Computed values

cyclo[CCCHCHCH] adsorbed on Si-terminated TaSi2(10-12) | rev-vdW-DF2 (remark: the surface itself rearranges) | shortest bond from adsorbate C to surface Si 1.87 Å | shortest bond from adsorbate C to surface Ta 2.29 Å | longest C-C bond length within the adsorbate 1.48 Å | C-H bond length within the adsorbate 1.09 Å
amorphous InGaZnO4 with a low mass density of 4.75 g cm⁻³, Zn atom (bonded to 4 O at 1.94 to 2.12 Å), melt-quench model no. 5, without defects | r2SCAN (remark: such values missed their lab check; a learned potential made the glass) | quadrupole coupling C_Q of ⁶⁷Zn 23.9 MHz | field-gradient asymmetry η 0.47
Ge(100)-(2×1), with one OH and one H on each dimer, and every OH on the same side of the row, band of the Hf-Cl stretch of Cl bonded to Hf (the higher in wavenumber of 2 such; one mode per cell) at the reacting site after the step O-H* + HfCl4 → O-HfCl3* + HCl, 1.3 nm² cell | PBEsol (remark: not checked against measurements; the product may have lower forms; rough, from few k-points) | infrared intensity (per cell, summed over both in-plane directions) 30 km/mol
indium monoarsenide, carbon dopant on an arsenic site (C(As)), q = -1, no scattering by free electrons or holes | HSE06 (partly with r²SCAN force constants) + T-matrix and Boltzmann transport (remark: the same calculation in r2SCAN missed its lab check on dopants that give free carriers; the defect's scattering is probably a little low) | threshold defect concentration (lowering the lattice thermal conductivity at 300 K by 10%) 2.8e+19 cm⁻³ | threshold defect concentration (lowering the lattice thermal conductivity at 300 K by 50%) 4.5e+20 cm⁻³
Co + Os system (two neutral atoms in free space), lowest electronic state obtained, classical binary collision, repulsive part of the potential only, energy in the centre-of-mass frame | scalar-relativistic LDA (remark: not checked against measurements) | momentum-transfer cross section (at 100 eV) 3.91 Å² | momentum-transfer cross section (at 300 eV) 2.64 Å² | momentum-transfer cross section (at 1000 eV) 1.56 Å² | momentum-transfer cross section (at 3000 eV) 0.880 Å²
Hdmpd adsorbed on Ru(10-15), Hdmpd: 2,4-dimethyl-1,3-pentadiene | detailed balance with unit sticking on rev-vdW-DF2 (remark: this method missed its lab check on binding energies) | log10 of the desorption rate constant in s⁻¹ (200 °C) -15.3 | log10 of the desorption rate constant in s⁻¹ (300 °C) -9.4 | log10 of the desorption rate constant in s⁻¹ (400 °C) -5.2
4H-carborundum, hydrogen–phosphorus complex (H(i)–P(Si)), h configuration on the Si sublattice, M(q = +2) = 0 μ_B, M(q = +1) = 1 μ_B, with the q = +2 state metastable | r2SCAN (remark: one charge is never the lowest (negative U); the pair isn't bound at some charges; from an extrapolated curve; such values missed their lab check) | relaxation energy (charge +1, from the geometry of charge +2) 1.62 eV
dicobalt hexacarbonyl tert-butylacetylene adsorbed on Ir(111), with a quarter layer of O in fcc hollows (2×2), coverage 0.98 per nm², reacted: split into Co2C10H10O4 (on Ir), CO (on Ir and O) and CO2 (with O from the surface, unbound), 3 Co-C bonds opened and 1 Co-C bond formed | rev-vdW-DF2 (remark: not checked against measurements; other products may be lower) | reactive adsorption energy from the gas (negative if exothermic) -4.56 eV